DFT results

a free-standing (001) film of 6 cation layers cut from polar orthorhombic (Pca21) Hf0.5Zr0.5O2, polar axis c, Hf and Zr in alternate planes, 1×2 cell, with 2 × (OH⁻ added on the positive face and H⁺ added on the negative face), doped with 1 La for Hf and 1 F for O per 53 Å² cell, dopants in the middle layers | one-shot HSE06 on r2SCAN+rVV10 orbitals and geometries (remark: not checked against measurements; includes a lasting rearrangement of the host; sensitive to the arrangement of H; the k-mesh can miss a band edge) | ionisation energy (polarization's positive face) 7.55 eV | ionisation energy (polarization's negative face) 6.24 eV | electron affinity (polarization's positive face) 2.67 eV | electron affinity (polarization's negative face) 1.36 eV | calculated band gap (counting any surface states) 4.9 eV
free-standing wurtzite (P6_3mc) AlN(0001) slab with 7 cation layers, 2 × 2, OH⁻ and H⁺ adsorbed on the positive and negative faces respectively, 3 of each per cell, 1 Y for Al per 33 Å² cell in the middle layers | r2SCAN+rVV10 (remark: not checked against measurements; sensitive to the arrangement of H; the k-mesh can miss a band edge) | ionisation energy (polarization's positive face) 5.38 eV | ionisation energy (polarization's negative face) 3.69 eV | electron affinity (polarization's positive face) 2.47 eV | electron affinity (polarization's negative face) 0.79 eV | calculated band gap (counting any surface states) 2.9 eV
substrate-free ZrO₂ film with a thickness of 6 cation layers, cut parallel to the (111) plane of the polar Pca21 crystal, c as the polar axis, (1×2) cell, adsorbates: 2 OH⁻ (positive face) and 2 H⁺ (negative face), defects per 92 Å² cell: 2 La_Zr and 1 V_O, dopant site: outermost cation layer at the positive polar face | one-shot HSE06 on r2SCAN+rVV10 orbitals and geometries (remark: not checked against measurements; sensitive to the arrangement of H; the k-mesh can miss a band edge) | ionisation energy (polarization's positive face) 7.14 eV | ionisation energy (polarization's negative face) 7.05 eV | electron affinity (polarization's positive face) 1.63 eV | electron affinity (polarization's negative face) 1.54 eV | calculated band gap (counting any surface states) 5.5 eV
isolated slab with 6 metal-atom layers built from bulk P42/nmc ZrO₂ in the (101) orientation, Miller indices referred to a 3.6 × 3.6 × 5.2 Å cell, clean surfaces, 2 Sm substituting for Zr and 1 O vacancy per 45 Å² cell, dopants in the central layers | r2SCAN+rVV10 (remark: not checked against measurements; the doped film is only metastable; the k-mesh can miss a band edge; 4f levels left out) | ionisation energy (face with the higher vacuum level) 7.16 eV | ionisation energy (face with the lower vacuum level) 7.11 eV | electron affinity (face with the higher vacuum level) 2.96 eV | electron affinity (face with the lower vacuum level) 2.90 eV | calculated band gap (counting any surface states) 4.2 eV
substrate-free HfO₂ film with a thickness of 6 cation layers, cut parallel to the (111) plane of the polar Pca21 crystal, polar axis c, with 1 × (OH⁻ added on the positive face and H⁺ added on the negative face), doped with 1 Si for Hf per 45 Å² cell, dopants in the middle layers | one-shot HSE06 on r2SCAN+rVV10 orbitals and geometries (remark: not checked against measurements; sensitive to the arrangement of H; the k-mesh can miss a band edge) | ionisation energy (polarization's positive face) 7.30 eV | ionisation energy (polarization's negative face) 6.40 eV | electron affinity (polarization's positive face) 1.93 eV | electron affinity (polarization's negative face) 1.03 eV | calculated band gap (counting any surface states) 5.4 eV
free-standing (111) slab of monoclinic (P21/c) HfO₂ with 6 cation layers, bare slab, 2 Al_Hf + 1 V_O per 49 Å² cell, Al in the 2nd cation layer | r2SCAN+rVV10 (remark: not checked against measurements; the k-mesh can miss a band edge) | ionisation energy (face near the dopants) 7.00 eV | ionisation energy (far face) 7.18 eV | electron affinity (face near the dopants) 2.50 eV | electron affinity (far face) 2.69 eV | calculated band gap (counting any surface states) 4.5 eV
free-standing 6-cation-layer film of hexagonal P-3m1 La₂O₃ with (0001) faces, indexed on a 3.9 × 3.9 × 6.1 Å cell, 2×2 cell, bare, doped with 1 Si for La and 1 N for O per 53 Å² cell, dopants in the second cation layer | r2SCAN+rVV10 (remark: not checked against measurements; the k-mesh can miss a band edge) | ionisation energy (face near the dopants) 5.39 eV | ionisation energy (far face) 4.99 eV | electron affinity (face near the dopants) 1.71 eV | electron affinity (far face) 1.32 eV | calculated band gap (counting any surface states) 3.7 eV
free-standing α-PbO₂-type (Pbcn) GeO₂(100) slab with 12 cation layers, indices based on a 4.3 × 5.3 × 4.8 Å unit cell, bare surfaces | r2SCAN+rVV10 (remark: not checked against measurements; the k-mesh can miss a band edge) | ionisation energy (mean of both faces) 8.79 eV | electron affinity (mean of both faces) 6.42 eV | calculated band gap (counting any surface states) 2.4 eV
free-standing (-111) slab of monoclinic (P21/c) Hf₀.₅Zr₀.₅O₂ with 5 cation layers, alternating Hf/Zr layers, NH substituted for O at 4 site(s) per 44 Å² cell on each side | one-shot HSE06 on r2SCAN+rVV10 orbitals and geometries (remark: this method missed its lab check; sensitive to the arrangement of H; the k-mesh can miss a band edge) | ionisation energy (from the bulk band edge, mean of both faces) 5.70 eV
a free-standing (001) film of 6 cation layers cut from monoclinic (P21/c) ZrO2, 2×1 cell, bare, doped with 1 Y for Zr and 1 interstitial H per 54 Å² cell, dopants in the outermost cation layer | one-shot HSE06 on r2SCAN+rVV10 orbitals and geometries (remark: not checked against measurements; the k-mesh can miss a band edge) | ionisation energy (face near the dopants) 7.63 eV | ionisation energy (far face) 8.86 eV | electron affinity (face near the dopants) 2.15 eV | electron affinity (far face) 3.38 eV | calculated band gap (counting any surface states) 5.5 eV
free-standing (-111) slab of monoclinic (P21/c) Hf₀.₅Zr₀.₅O₂ with 6 cation layers, Hf and Zr in alternate planes, 2×1 cell, bare, doped with 1 Si for Hf per 88 Å² cell, dopants in the outermost cation layer | one-shot HSE06 on r2SCAN+rVV10 orbitals and geometries (remark: not checked against measurements; the k-mesh can miss a band edge) | ionisation energy (face near the dopants) 8.01 eV | ionisation energy (far face) 7.59 eV | electron affinity (face near the dopants) 2.84 eV | electron affinity (far face) 2.42 eV | calculated band gap (counting any surface states) 5.2 eV
a free-standing (001) film of 6 cation layers cut from monoclinic (P21/c) HfO2, 2×1 cell, bare, doped with 2 Sm for Hf and 1 O vacancy per 53 Å² cell, dopants in the outermost cation layer | r2SCAN+rVV10 (remark: not checked against measurements; includes a lasting rearrangement of the host; the k-mesh can miss a band edge; 4f levels left out) | ionisation energy (face near the dopants) 6.01 eV | ionisation energy (far face) 7.39 eV | electron affinity (face near the dopants) 2.01 eV | electron affinity (far face) 3.39 eV | calculated band gap (counting any surface states) 4.0 eV
Pmn21-HfO₂ (polar orthorhombic) as a freestanding (101) slab 6 cation layers thick, Miller indices referred to the 3.4 × 5.1 × 3.8 Å cell, 1 H₂O per face per 26 Å² surface cell, face labels follow the polarization of the film as cut | r2SCAN+rVV10 (remark: not checked against measurements; the film left that phase as it relaxed, and what it became depends on the search; sensitive to the arrangement of H; the k-mesh can miss a band edge) | ionisation energy (polarization's positive face) 6.71 eV | ionisation energy (polarization's negative face) 7.04 eV | electron affinity (polarization's positive face) 1.95 eV | electron affinity (polarization's negative face) 2.28 eV | calculated band gap (counting any surface states) 4.8 eV
a free-standing (101) film of 6 cation layers cut from tetragonal (P42/nmc) ZrO2, indexed on a 3.6 × 3.6 × 5.2 Å cell, with 2 H2O taken up on each face, doped with 1 Si for Zr per 45 Å² cell, dopants in the outermost cation layer | r2SCAN+rVV10 (remark: not checked against measurements; sensitive to the arrangement of H; the k-mesh can miss a band edge) | ionisation energy (face near the dopants) 6.62 eV | ionisation energy (far face) 6.54 eV | electron affinity (face near the dopants) 2.36 eV | electron affinity (far face) 2.27 eV | calculated band gap (counting any surface states) 4.3 eV
6-cation-layer rutile (P42/mnm) TiO₂(110) slab in vacuum, 2×1 cell, bare faces, 2 indium in place of titanium and 1 oxygen vacancy per 38 Å² cell, dopants in the middle layers | one-shot HSE06 on r2SCAN+rVV10 orbitals and geometries (remark: not checked against measurements; the k-mesh can miss a band edge) | ionisation energy (face with the higher vacuum level) 8.40 eV | ionisation energy (face with the lower vacuum level) 8.16 eV